Within HSE06-D3(BJ)//r²SCAN+rVV10, the etch step (*Si)2GeCl2 + Cl(g) → (*Si)GeCl3 + *Si• (Cl• breaking the Ge-Si back bond, from the Ge side; once the site has reacted with 1 Cl2) on Si0.5Ge0.5(100)-(2×1), with one Cl on each dimer atom (at a site where one Ge atom starts bonded to Cl at 2.14, Cl at 2.24, Si at 2.37, Si at 2.46 Å, 1.22 nm² cell) (remark: this method missed its lab check on barriers; includes the strain of a crowded layer; its electronic state is in doubt; one random arrangement of the alloy; semilocal DFT tends to lower or remove radicals' barriers; the etchant has already bound at the start; the path was followed in a higher electronic state; the saddle may be that of another motion) is found to have an activation barrier relative to the initial state of 0.12 eV.
Within HSE06-D3(BJ)//r²SCAN+rVV10, the reaction O-Sn(NMe2)3* + OH → O-Sn(NMe2)2(OH)* + NMe2 (ligand's substitution by a radical; following O-H* + Sn(NMe2)4 → O-Sn(NMe2)3* + HNMe2; the grafted Sn is bonded to one O of the surface) on SiO2(101) surface (α-cristobalite) bearing 4.9 OH/nm² as single silanols (1.63 nm² cell) (remark: not checked against measurements; an electron probably moves on adsorption; the saddle may be that of another motion; the surface has already gained unpaired spins) is found to have an activation energy from the adsorbed state of 0.27 eV and an effective energy barrier including the desorption step (largest climb from any state to any later state) of 0.72 eV.
The reaction Ru(dmbd)(CO)3 → Ru(dmbd)(CO)2* + CO (Ru(dmbd)(CO)3 = tricarbonyl(2,3-dimethylbutadiene)ruthenium) on NH2/NH3-terminated AlN(0001), with NH2 on 3/4 and NH3 on 1/4 of the topmost Al atoms (1.00 nm² cell) was studied in optB88-vdW//r²SCAN+rVV10 (remark: r2SCAN+rVV10 missed its lab check on barriers; a lower path may exist; the polar slab has an unscreened field; the saddle may be that of another motion), where its activation barrier from the adsorbed state equals 1.76 eV and its ETS relative to the separated reactants equals 0.96 eV.
Within RPBE//r²SCAN+rVV10, the etch step (*N)2(*NH)Si(NH2) + HF(g) → (*N)2SiF(NH2)···*NH2 (HF adding across the Si-N back bond (to *NH)) on non-crystalline Si3N4 with surface concentrations [NH2] = 4.3 nm⁻² and [NH] = 4.3 nm⁻² (at the Si that starts bonded to N at 1.71, N at 1.71, N at 1.81 and N at 1.85 Å, 1.16 nm² cell) (remark: r2SCAN+rVV10 missed its lab check on barriers; a lower path may exist; its edge-sharing tetrahedra may be unusually reactive; one patch of a glass that a learned potential made; one site of one small amorphous model; the surface is metastable, as it has a lower form) is found to have an activation energy from the adsorbed state of 1.64 eV and a TS energy relative to isolated reactants of 1.08 eV.
Within rev-vdW-DF2//r²SCAN+rVV10, the reaction O-H* + (O)2Zr(NMe2)2* → (O)3Zr(NMe2)* + HNMe2 (later ligand exchange; following O-H* + Zr(NMe2)4 → O-Zr(NMe2)3* + HNMe2 and then O-H* + O-Zr(NMe2)3* → (O)2Zr(NMe2)2* + HNMe2; the grafted Zr is bonded to four O of the surface) on monoclinic ZrO2(-111) ALD starting surface with 4.5 bridging hydroxyls (OH) per nm² (1.33 nm² cell) (remark: r2SCAN+rVV10 missed its lab check on barriers; may be largely strain) is found to have a reaction barrier starting from an intermediate, E_act of 0.66 eV, a reverse reaction barrier relative to the adsorbed product state of 0.56 eV and an effective energy barrier including the desorption step (largest climb from any state to any later state) of 1.63 eV.
The etch step (*Ge)2SiCl2 + HCl(g) → (*Ge)SiCl3 + *GeH (HCl breaking the Si-Ge back bond; once the site has reacted with 1 Cl2; Ge in place of two of the site's Si neighbours) on Si(100)-(2×1), with one Cl on each dimer atom (1.18 nm² cell) was studied in RPBE//r²SCAN+rVV10 (remark: r2SCAN+rVV10 missed its lab check on barriers; a lower path may exist; includes the strain of a crowded layer), where its activation energy from the adsorbed state equals 2.25 eV, its transition state energy with respect to the separated reactants equals 2.34 eV, its reverse reaction barrier equals 1.67 eV and its maximum energy climb along the reaction path, from any state to a later one equals 2.34 eV.
The reaction HfCl3* → HfCl2* + Cl* (further dissociation; following HfCl4 → HfCl3* + Cl*; the grafted Hf is bonded to two O of the surface) on bare monoclinic HfO2(-111) (1.31 nm² cell) was studied in rev-vdW-DF2//r²SCAN+rVV10 (remark: not checked against measurements), where its activation barrier from the start of the path equals 0.53 eV, its Ea,rev equals 0.08 eV and its overall barrier height, largest energy difference between any state and a later, higher one equals 0.53 eV.
Within HSE06-D3(BJ)//r²SCAN+rVV10, the reaction O-H* + O-MoF5* → (O)2MoF4* + HF (later ligand exchange; following O-H* + MoF6 → O-MoF5* + HF; the grafted Mo is bonded to one O and one OH of the surface) on amorphous InGaZnO4 with 6.9 OH per nm² (1.16 nm² cell) (remark: r2SCAN+rVV10 missed its lab check on barriers; one patch of a glass that a learned potential made) is found to have an activation barrier of 0.97 eV, a reverse reaction barrier relative to the adsorbed product state of 0.53 eV and an effective energy barrier including the desorption step (largest climb from any state to any later state) of 0.97 eV.